Calculated properties

PET-MAD-S 1.6 (machine-learned potential) predicts that AlGaNP (space group Pm) (1 + 1 superlattice) has a formation energy of -0.56 eV per atom.